Computed values

With r²SCAN+SOC, we obtain for MnInMoF6 (space group P-31c, No. 163) an orbital contribution to the Mo magnetic moment with spins oriented along the c axis of -0.074 μ_B and a Mo orbital magnetic moment (spin quantization axis along [1 −1 0]) of -0.066 μ_B.

With hybrid DFT (HSE06), we obtain for Cd(XeF2)(BF4)2 (space group P21/c, No. 14) a calculated Eg^dir of 4.91 eV, a calculated band gap with SOC of 4.77 eV and a calculated minimum direct band gap with spin-orbit coupling of 4.77 eV.

Calculations on Ba3NpS6 (space group R-3c, No. 167) with r²SCAN+rVV10 yield a first-neighbor distance r(Np–S) of 2.54 Å and a first-neighbor distance r(Ba–S) of 3.19 Å.

With DFT (r2SCAN), we obtain for the 121Sb Mössbauer parameters of Pr2Mn3Sb4S12 (space group P-1, No. 2) an average Mössbauer isomer shift (IS) referenced to InSb of -6.44 mm/s.

With r²SCAN+rVV10, we obtain for NaBiSe2 (space group R-3m, No. 166) a hole effective mass in the ab plane of 0.82 mₑ and a hole eff. mass (c direction) of 1.9 mₑ.

Calculations on C9H9NO3S (space group P-1, No. 2) with r²SCAN+rVV10 shifted to the HSE06 gap yield a refractive index at 589 nm nearly normal to the bc plane of 1.58, a refractive index at 589 nm in a direction 52° from the b axis of 1.94 and a principal index of refraction at λ = 589 nm with vibration direction 30° from c of 1.99.

Calculations on Y2NiRh3Ge4 (space group P-4m2) with DFT (r2SCAN) yield a volume of 17.1 Å^3/atom.

Calculations on BaHg2(BO3)2 (space group P-1, No. 2) with DFT (r2SCAN) yield a hull distance of 80 meV per atom, an atomization energy per atom of 4.86 eV atom⁻¹, a ρ_calc of 6.71 g/cc and an E_form (SOC) of -1.913 eV atom⁻¹.